ordered Sc$_{2}$S$_{2.5}$Se$_{0.5}$ (010) surface in C2/m, 5.5 Å slab | HSE | electron affinity χ: 4.19 eV